## 5-layer stack of WS2 in AbA BcB AbA BcB CbC stacking, bottom-up stacking notation, uppercase anions
r²SCAN+rVV10 results
remark: not checked against measurements
valence band maximum relative to the vacuum above (at Γ): -5.343 eV
share of the valence band maximum on layer 1 from the bottom: 6 %
share of the valence band maximum on layer 2 from the bottom: 26 %
share of the valence band maximum on layer 3 from the bottom: 35 %
share of the valence band maximum on layer 4 from the bottom: 27 %
share of the valence band maximum on layer 5 from the bottom: 6 %